[r²SCAN] tetragonal ordered Zr0.5Ti0.5GeSb (space group P4mm): Re ε_r at 633 nm wavelength = 19, ε″(633 nm) = 22
[r²SCAN] Pd5Ge (space group Cmmm): Re ε_r at 633 nm wavelength = -8.9, ε″(633 nm) = 19
[r²SCAN] monoclinic ordered Y3PtSe1.5S0.5 (space group C2/m): Re ε_r at 633 nm wavelength = 3.8, ε″(633 nm) = 3.9
[r²SCAN] monoclinic Pt3Ga2Ge (space group P21/m): Re ε_r at 633 nm wavelength = -0.89, ε″(633 nm) = 22
[r²SCAN] rhombohedral ordered YAs0.5P0.5 (space group R-3m): Re ε_r at 633 nm wavelength = 8.0, ε″(633 nm) = 10
[r²SCAN] orthorhombic Gd2FeCo2 (space group Immm): Re ε_r at 633 nm wavelength = -1.1, ε″(633 nm) = 19
[r²SCAN] tetragonal Pt6ZnIn (space group P4/mmm): Re ε_r at 633 nm wavelength = 3.9, ε″(633 nm) = 35
[r²SCAN] Ca3Pt3Si (space group C2/m): Re ε_r at 633 nm wavelength = -2.8, ε″(633 nm) = 13
[r²SCAN] Sr2Pt3Al4Ge (space group P-4m2): Re ε_r at 633 nm wavelength = -11, ε″(633 nm) = 20
[r²SCAN] orthorhombic LaIr2P (space group Cmcm): Re ε_r at 633 nm wavelength = 6.8, ε″(633 nm) = 21
[r²SCAN] orthorhombic Sr3Pd3In (space group Cmcm): Re ε_r at 633 nm wavelength = -4.8, ε″(633 nm) = 9.4
[r²SCAN] hexagonal MgNi6Si6 (space group P6/mmm): Re ε_r at 633 nm wavelength = -0.40, ε″(633 nm) = 18
[r²SCAN] tetragonal Zr6In2C (space group P4/mmm): Re ε_r at 633 nm wavelength = 7.3, ε″(633 nm) = 22
[r²SCAN] tetragonal FePd4Cu3 (space group P4/mmm): Re ε_r at 633 nm wavelength = -16, ε″(633 nm) = 25
[r²SCAN] V3W4Mo (space group P4/mmm): Re ε_r at 633 nm wavelength = -1.3, ε″(633 nm) = 26
[r²SCAN] monoclinic PdPtBi (space group C2/m): Re ε_r at 633 nm wavelength = -8.5, ε″(633 nm) = 20
[r²SCAN] orthorhombic ScTa4B6 (space group Cmmm): Re ε_r at 633 nm wavelength = 2.8, ε″(633 nm) = 19
[r²SCAN] cubic CrMn2Ru (space group Fm-3m): Re ε_r at 633 nm wavelength = 1.7, ε″(633 nm) = 18
[r2SCAN+rVV10] tetragonal La4ZrAs5 (space group I4): Re ε_r at 633 nm wavelength = 9.6, ε″(633 nm) = 11
[r²SCAN] tetragonal Np2Be4AlSi3 (space group P-4m2): Re ε_r at 633 nm wavelength = 4.1, ε″(633 nm) = 19
[r²SCAN] tetragonal TiVAl2 (space group P4/mmm): Re ε_r at 633 nm wavelength = 2.4, ε″(633 nm) = 22
[r²SCAN] orthorhombic Mo3Cr5 (space group Cmmm): Re ε_r at 633 nm wavelength = 14, ε″(633 nm) = 35
[r²SCAN] ScRhPdPt (space group Pmmm): Re ε_r at 633 nm wavelength = 5.1, ε″(633 nm) = 17
[r²SCAN] orthorhombic Ca4AlSi3 (space group Pmm2): Re ε_r at 633 nm wavelength = 7.3, ε″(633 nm) = 11
[r²SCAN] tetragonal ScVSi (space group P4/nmm): Re ε_r at 633 nm wavelength = 4.1, ε″(633 nm) = 22
[r²SCAN] tetragonal Ca6AgIn (space group I4/mmm): Re ε_r at 633 nm wavelength = -9.0, ε″(633 nm) = 4.3
[r²SCAN] tetragonal CaYAuIn (space group P4mm): Re ε_r at 633 nm wavelength = -2.1, ε″(633 nm) = 13
[r2SCAN+U] orthorhombic MnCr2AsO8 (space group Cmmm): Re ε_r at 633 nm wavelength = 5.9, ε″(633 nm) = 0.70
[r²SCAN] tetragonal Ba2Mg4Ge3Bi (space group P-4m2): Re ε_r at 633 nm wavelength = 14, ε″(633 nm) = 13
[r²SCAN] Na4PaO5 (space group I4/m): Re ε_r at 633 nm wavelength = 3.6, ε″(633 nm) = 1.9
[r²SCAN] SrAl3 (space group Pmmn): Re ε_r at 633 nm wavelength = -2.3, ε″(633 nm) = 26
[r²SCAN] orthorhombic ZrPtAu (space group Cmcm): Re ε_r at 633 nm wavelength = 14, ε″(633 nm) = 12